{"compound": "encounter complex in the gas-phase protolytic reaction of Sn(OH)2Cl2 with H2O yielding Sn(OH)3Cl and HCl", "system": "singlet", "method": "ωB97X-D3(BJ)", "Sn–Cl distance (bond broken in the reaction) [Å]": 2.29, "bond order (Mayer) of the Sn–Cl bond broken on going from reactants to products": 1.03, "H–O distance (bond broken in the reaction) [Å]": 0.97, "bond order (Mayer) of the H–O bond broken on going from reactants to products": 0.95, "Sn-O internuclear distance for the bond formed in going from reactants to products [Å]": 2.33, "bond order (Mayer) of the Sn–O bond formed on going from reactants to products": 0.41}